Simulation summary

We ran Boltzmann equation in the hybrid HSE06 on monoclinic V2Be3O8 (space group No. 5) (temperature: 300) and found that its direction-averaged lattice thermal conductivity κ_lat at 300 K from the HSE06 phonon BTE is 10.56 W m-1 K-1, its HSE06 lattice thermal conductivity along the least conductive direction at 300 K is 8.40 W m-1 K-1, its HSE06 Boltzmann-transport lattice thermal conductivity anisotropy (highest/lowest direction) at 300 K is 1.68, its mean relative phonon linewidth at 300 K (BTE, HSE06) is 1.44 % and its wave-like tunneling fraction of κ_L at 300 K from the Boltzmann transport equation with HSE06 is 3.07 %.
When Ru4Pd2Ag7Zn2Ge3 (space group P4/mmm) is calculated with GGA-PBEsol, the E_f is -0.2 eV/atom.
We ran PBEsol, for the best-conducting or the mean polarisation on monoclinic Zr9S2 (space group No. 14) (wavelength: 633, thickness: 10) and found that its ħω_p of the lowest plasmon (most conductive polarisation or polarisation average) is 17.87 eV.
When monoclinic WSb2O6 (space group No. 7) (plane: (1 0 0), along: 0 0 -1) is calculated with r²SCAN, the ideal shear strength is 1.8 GPa and the shear strain corresponding to the ideal shear strength is 9 %.
We ran r2SCAN+rVV10 on triclinic Te3SeO8(0 0 1) surface (space group No. 2) and found that its surface energy is 0.2 J/m².
We ran r2SCAN, without spin-orbit coupling, over all directions on orthorhombic SnICl (space group No. 62) and found that its conduction-band effective mass is 0.66 m_e.
We ran r²SCAN on orthorhombic GeN (space group No. 36) and found that its r2SCAN-calculated ε_inf is 5.89.
We ran HSE on Ga2Al3SeI8Br (space group P1) and found that its calculated direct gap E_g^dir is 4.11 eV.
When trigonal SnScS3 (space group No. 151) is calculated with r²SCAN, the calculated band gap is 0.4 eV.
When orthorhombic GaInCuPSe2 (space group No. 44) is calculated with r²SCAN, the r2SCAN-calculated ε_inf is 10.64.
When monoclinic SnGa2In2Te4 (space group No. 5) is calculated with r2SCAN+rVV10, the E_f is -0.3 eV/atom.
When NiAs-type BeTe(11-20) surface (space group No. 194) is calculated with r²SCAN, the surface energy is 0.1 J/m².
When tetragonal Ga2BeHf (space group No. 123) is calculated with GGA-PBEsol, the theoretical density is 9.26 g cm⁻³, the ΔE vs. competing phases is 65 meV/atom and the density of states at the Fermi level is 0.21 per eV per atom.
We ran r²SCAN on orthorhombic BeSiS3 (space group No. 53) and found that its atomic volume is 19 Å^3/atom.
We ran HSE on triclinic Mg4NO8H5F2 (space group No. 1) and found that its calculated band gap is 5.2 eV.
We ran r²SCAN on Cu5NiGa2S8 (space group P-42m) and found that its atomic volume is 18 Å^3/atom.